r2SCAN+rVV10 predicts that the band of the Si-N stretch of N bonded to two C and Si (mixed with the symmetric N-C stretch of CH3 bonded to N; motion of the slab's own bonds; one mode per cell) at the reacting site after the step SiMe3(NMe2) → SiMe3* + NMe2* on bare α-quartz SiO2(0001) reconstructed with surface Si-O-Si bridges (cell area 1.4 nm²) (remark: not checked against measurements; the product may have lower forms; less sure, as it couples to atoms that were held) has an integrated IR absorption intensity per cell, polarised along the surface normal of 32 km/mol. r²SCAN predicts that an additional iridium atom in the amorphous Ta3N5 matrix (charge state +3, averaged over the lowest-energy site in each cell) (remark: a learned potential made the glass) has a Bader charge on the Ir atom of 1.02 e and a net magnetic moment (spin) of 0.0 Bohr magnetons.